DFT results

Formula & Case & Theory & Remark & Harmonic frequency ω [cm-1] \\
\hline
α-cristobalite SiO2(101) with 4.9 single silanols per nm² & band of the rock of CH3 bonded to C (mixed with the rock of CH2 bonded to C and O; the highest in wavenumber of 3 such; one mode per cell) at the reacting site after the step O-H* + SiMe3(OEt) → O-SiMe2(OEt)* + CH4, 1.6 nm² cell & rev-vdW-DF2 & such values missed their lab check in r2SCAN+rVV10; the product may have lower forms & 1136 \\
hydroxylated α-Al2O3(0001), with 15.3 bridging OH per nm² & band of the O-H stretch of hydrogen-bonded OH bonded to two Al (the higher in wavenumber of 2 such; one mode per cell) at the reacting site after the step O-SiMe3* + AlMe3 → O-AlMe2* + SiMe4 (earlier: SiMe3(NMe2) binds at O-H and loses NMe2 as HNMe2), 1.4 nm² cell & DFT (PBEsol) & such values missed their lab check in r2SCAN+rVV10; the product may have lower forms & 3679 \\